Computed values

Formula, Symmetry, System, Functional, Remark, Result
"GaN(0001), with OH on three in four of the top Ga atoms and H2O on the rest, after adsorbing 7.6 HCl per nm²", -, 1.05 nm² cell, rev-vdW-DF2//r²SCAN+rVV10, "a rebuilt layer, which a real surface needn't reach; the polar slab has an unscreened field; the starting surface has a lower form", shift of the vacuum level from the unmodified surface (against the potential deep in the slab) 1.30 eV
"(Mg, Si)-codoped w-AlN with Mg on 12.5% and Si on 12.5% of cation sites", -, "zero pressure, one Al36Mg6Si6N48 SQS, single-domain state", r²SCAN+rVV10, -, clamped-ion piezoelectric constant e33 -0.41 C/m²; internal-strain part of the piezoelectric constant e33 1.89 C/m²; clamped-ion elastic constant C33 468 GPa
O at an interstitial site in amorphous In-Ga-Zn oxide (In:Ga:Zn = 2:1:3 at. ratio), -, "at a site where it rests at charge 0 as a peroxide ion, with O bonded to In at 2.16 Å, In at 2.25 Å, In at 2.29 Å, and O bonded to Zn at 2.07 Å, Zn at 2.10 Å", HSE, "a learned potential made the glass; not checked against measurements, and a related check on crystals missed; the RPA puts such levels lower in energy; one site in one model; includes a lasting rearrangement of the glass", transition level below conduction band (0/-2) 0.77 eV
RuAl, Pm-3m, "in tension along [211], other stresses relaxed", GGA-PBEsol, the same calculation in r2SCAN missed its lab check; in r2SCAN an instability sets in before the peak, ideal tensile strength (first peak of the true stress) 26.5 GPa